DFT results

HSE06 predicts that SrV2MoO8 (space group C2/m) (-2.25% biaxial strain in the (010) plane, other dimensions held) has a net moment of 0.17 μB/atom.

PBEsol gives Sc2Re2BC2 (space group P1) a density of states within about 0.4 eV of the Fermi level of 0.391 states/eV per atom.